Simulation summary

Task: estimate the HSE06 hybrid DFT result for a Cd atom occupying a Ga lattice site complexed with a Mn atom occupying a Ga lattice site in Ga1 N1 (charge -1, spin 2, about Cs symmetry, nucleus: Cd with 4 N at 2.17 to 2.22 Å, part of the defect, 3.1 Å from the atom with the most spin) (remark: the isotropic part lacks core polarization).
Answer: isotropic hyperfine parameter a(¹¹¹Cd) -14.3 MHz and anisotropic ¹¹¹Cd hyperfine coupling constant b (A∥ = a + 2b) 0.37 MHz

Q: What does PBEsol on HSE06 geometries give for an Al atom occupying an Y lattice site complexed with a Zr atom occupying an Y lattice site in C-type Y2O3 (charge 0, spin 1/2, on the Y site with 6 O at a mean 2.28 Å and the Y site with 6 O at a mean 2.28 Å, about C1 symmetry, nucleus: Al with 4 O at 1.82 to 1.86 Å, part of the defect, 3.26 Å from the atom with the most spin) (remark: the isotropic part lacks core polarization)?
A: The ²⁷Al Fermi contact coupling A_iso is 55.1 MHz and the ²⁷Al dipolar hyperfine coupling b (A∥ = a_iso + 2b) is 0.50 MHz.

Q: What does RPBE on rescaled PBEsol geometries give for the ledge along [0001] on the (10-10)-oriented surface of Co (P6_3/mmc, #194) (unreconstructed, terrace ending in a close pair of planes, one layer high, from the vicinal (4-1-30) surface with terraces 8.6 Å wide, lowest-energy edge termination in PBEsol, whose least coordinated atom is Co with 7 neighbours) (remark: the same calculation in r2SCAN+rVV10 missed its lab check)?
A: The ledge formation energy per edge repeat unit is 493 meV and the ledge energy per unit length is 121.2 meV/Å.

Task: estimate the r2SCAN meta-GGA result for a C atom occupying an O lattice site complexed with a Ga atom occupying a Hf lattice site in ordered Hf0.5Zr0.5O2 (Pc, #7) (polar orthorhombic phase, Hf and Zr in alternate (001) planes, charge +3, on the O site with 2 Zr at 2.04 to 2.16 Å and 1 Hf at 2.13 Å) (remark: such values missed their lab check).
Answer: initial-state shift in O 1s core-electron binding energy (ΔCEBE) from its perfect-crystal value, for a single atom 1.8 Å from the defect center 1.48 eV, initial-state shift in O 1s core-electron binding energy (ΔCEBE) from its perfect-crystal value, for a single atom 2.0 Å from the defect center 1.60 eV, initial-state shift in O 1s core-electron binding energy (ΔCEBE) from its perfect-crystal value, for a single atom 2.3 Å from the defect center 0.50 eV, initial-state shift in O 1s core-electron binding energy (ΔCEBE) from its perfect-crystal value, for a single atom 2.4 Å from the defect center 0.37 eV, initial-state O 1s core-level binding-energy shift relative to the perfect crystal (single atom 2.5 Å from the defect center, lower value of the 2 inequivalent sites at that distance) 1.03 eV and initial-state chemical shift of the oxygen 1s binding energy, referenced to the perfect lattice, for the atom with the higher value of 2 distinct kinds lying 2.5 Å from the centre of the defect 1.43 eV

Task: estimate the ωB97M-V//ωB97X-D3(BJ) result for gaseous Cu(nacnac)(SMe2) (name: (dimethyl sulfide)(N,N'-dimethyl-2,4-pentanediiminato)copper) (remark: not checked against measurements; the ion is at best metastable; a dipole-bound anion wouldn't show in this basis).
Answer: adiabatic electron affinity (anion is a weakly bound complex of fragments) -0.76 eV

Q: What does DD-PBE0 on HSE06 geometries give for a Sn atom occupying a P lattice site in Ga1 P1 (charge 0, spin 1/2, about C1 symmetry, nucleus: Ga with 3 P at 2.35 to 2.36 Å and 1 Sn at 2.52 Å, 2.52 Å from the atom with the most spin) (remark: the isotropic part lacks core polarization)?
A: The isotropic hyperfine parameter a(⁶⁹Ga) is -39.6 MHz and the dipolar hyperfine coupling T(⁶⁹Ga) (A∥ = A_iso + 2T) is -0.68 MHz.

Task: estimate the PBEsol on HSE06 geometries result for a Si atom occupying an Al lattice site complexed with an Y atom occupying an Al lattice site in Al1 N1 (charge 0, spin 1/2, about C1 symmetry, nucleus: N with 1 Si at 1.81 Å and 3 Al at 1.90 to 1.96 Å, 1.81 Å from the atom with the most spin).
Answer: isotropic ¹⁴N hfcc 48.8 MHz, ¹⁴N anisotropic hyperfine constant b (A∥ = a + 2b) 2.23 MHz, ¹⁴N NQCC 0.90 MHz and Voronoi atomic spin population ρ 0.071 electrons

Task: estimate the r2SCAN+rVV10 result for the reaction O-H* + O-GaCl2* → (O)2GaCl* + HCl (later ligand exchange; following O-H* + GaCl3 → O-GaCl2* + HCl; the grafted Ga is bonded to one O and one OH of the surface) on amorphous SiO2 surface with 4.1 OH groups per square nanometer (1.45 nm² cell) (remark: not checked against measurements; one patch of a glass that a learned potential made; other bonds change too).
Answer: reaction energy ΔE with the products at infinite separation 1.92 eV, energy change to the adsorbed products, before desorption 1.09 eV and energy of desorption of the volatile reaction product 0.84 eV

Task: estimate the r2SCAN+rVV10 result for Ba-doped antipolar orthorhombic Pbca ZrO2 with 6.25% Ba on the cation sites and 3.12% charge-compensating O vacancies on the O sites (clamped to the polar phase's (111) plane at +2% biaxial strain, in its own lowest orientation, one quasi-random Zr30Ba2O62 cell).
Answer: mean atomic charge of Ba from Bader analysis 1.55 e, mean atomic charge of Zr from Bader analysis 2.68 e and mean atomic charge of O from Bader analysis -1.35 e

Q: What does r2SCAN meta-GGA give for a N atom occupying an O lattice site complexed with a Zr atom occupying an Al lattice site in alpha-Al2O3 (charge -1, C1 symmetry, atom: the defect's N, with 3 Al and 1 Zr as neighbours)?
A: The single-atom spring constant k_max along the stiffest direction with all other atoms clamped is 35.5 eV/Å², the on-site force constant along the intermediate principal axis (all other atoms fixed) is 27.1 eV/Å² and the smallest eigenvalue of the on-site force-constant matrix with all other atoms held fixed is 15.3 eV/Å².

Q: What does r2SCAN on HSE06 geometries give for La on Hf's site next to Ta on Hf's site in monoclinic HfO2 (P21/c) (charge +1, spin 1/2, about C1 symmetry, nucleus: Hf with 7 O at 2.03 to 2.28 Å, 3.89 Å from the atom with the most spin) (remark: the isotropic part lacks core polarization)?
A: The A_iso(¹⁷⁷Hf) is 0.39 MHz and the ¹⁷⁷Hf dipolar HFC A_dip (A∥ = A_iso + 2A_dip) is 2.88 MHz.

Task: estimate the ωB97X-D3(BJ) result for the ligand-exchange reaction SiH2(CH3)[N(CH3)2] + SiH4 → SiH3N(CH3)2 + SiH3CH3 in the gas phase.
Answer: new Si–H bond length in the first product 1.49 Å, Mayer bond order (MBO) of the newly formed Si–H bond in the first product 0.95, charge on Si in the first product from Hirshfeld population analysis 0.34 e, length of the newly formed Si–C bond in the second product 1.87 Å, Si-C Mayer BO (bond formed, product 2) 1.10 and q_Hirshfeld(Si) in product 2 0.31 e